Simulation summary

crystal  symmetry  system  method  remark  result  observed
NaSi2N3  Cmc21, No. 36  -  r2SCAN  -  shear modulus μ 125 GPa; modulus of elasticity in tension 311 GPa  -
BaCo5Sb3  Cmcm, No. 63  no spin  r2SCAN  -  calculated density 8.29 g/cc; cohesive energy 3.68 eV/atom; N(EF) 0.88 per eV per atom  -
WSe3Br6  R-3, No. 148  -  HSE06  -  calculated bandgap 0.9 eV  -
NdSbTe  P4/nmm  wavelength: 633, thickness: 10  PBEsol  -  chroma in the L*a*b* color space 9; solar absorption efficiency of a flat surface 51 %; luminous transmittance T_lum at a film thickness of 10 nm 38 %; width of the hyperbolic energy window 0.19 eV  -
LaI2  I4/mmm  -  r2SCAN+rVV10  -  calculated bandgap 0.0 eV  band gap = 0 eV (metallic, no gap)
Ga3PSe3  Pc, No. 7  -  DD-RSH-CAM with spin-orbit coupling  -  calculated bandgap 2.1 eV  -
BaBe2Se3  Cmcm, No. 63  -  r2SCAN  -  calculated bandgap 2.9 eV  -
LuCo4B4  P42/nmc  -  r2SCAN  -  maximum magnetic moment on an individual atom 0.67 μ_B; modulus of the electron spin polarization P(EF) 40 %  -
La2ScAlO6  C2/m, No. 12  -  HSE06  -  total magnetic moment per atom 0.0 μB/atom  -
Ca3Gd2Nb5N10  R-3m  -  r2SCAN  the magnetic order is undecided  total magnetic moment per atom 0.0 μB/atom  -
CaRu2P2  I4/mmm, No. 139  -  r2SCAN  -  calculated density 6.24 g/cc; cohesive energy 5.32 eV/atom; N(EF) 0.25 per eV per atom  -
La2Rh4As3P  P-4m2, No. 115  -  r2SCAN  -  maximum magnetic moment on an individual atom 0.28 μ_B; saturation magnetization 0.00 T; modulus of the electron spin polarization P(EF) 0.0 %; FM stabilisation energy against the most favourable competing order -1 meV per magnetic atom  -
Li3Gd2NiSn2  Pn-3m, No. 224  -  r2SCAN  -  calculated density 7.02 g/cc; formation energy ΔEcp relative to the most competing phases 96 meV atom⁻¹; cohesive energy 3.49 eV/atom; N(EF) 0.28 per eV per atom  -
CsMnGaF6  Imma, No. 74  -  a study of an altermagnet's splitting in HSE06 (with r2SCAN+U's k-mesh correction)  -  average altermagnetic spin splitting (HSE06) 0.010 eV  -
Cs4CrAgAs3  Pm  -  r2SCAN+rVV10  -  maximum magnetic moment on an individual atom 3.35 μ_B; saturation magnetization 0.00 T; FM stabilisation energy against the most favourable competing order -94 meV per magnetic atom  -
KAl2(BO3)2F  R32, No. 155  -  HSE06  -  calculated Eg^dir 6.38 eV; calculated density 2.13 g/cc; formation energy ΔEcp relative to the most competing phases 56 meV atom⁻¹  -
Li2CrSb  I4/mmm, No. 139  -  PBE  -  calculated bandgap 0.0 eV  -
Ba4TlN2  R-3m  -  rev-vdW-DF2  -  E_f -0.5 eV/atom  -
K2HfS3  P63/mcm, No. 193  -  r2SCAN  -  E_f -1.7 eV/atom  -
antifluorite sodium telluride  -  -  r2SCAN+rVV10  -  total magnetic moment per atom 0.0 μB/atom  -
Tc2OsC  P-3m1  -  r2SCAN  -  shear modulus μ 235 GPa; modulus of elasticity in tension 585 GPa  -
K2PbNi2(CN)4  Fmm2, No. 42  gap: HSE06, wavelength: 589, thickness: 500  r2SCAN with independent particles and HSE06's gap, where absorption reaches 1 per μm  by direct transitions alone, 0.24 eV above the indirect gap  E(α = 1 μm⁻¹) 0.92 eV  -
chalcostibite CuSbS2  Pnma  -  HSE06  -  calculated Eg^dir 1.67 eV  smallest direct gap = 1.6 eV (300 K, optical absorption)
TiNBr (titanium nitride bromide)  Pca21, No. 29  -  r2SCAN+rVV10  -  E_f -1.5 eV/atom  -